formula & symmetry & method & density of states within about 0.4 eV of the Fermi energy [states/eV per atom] \\
\hline
TaNbC$_{2}$ & No. 8 & revPBE & 0.336 \\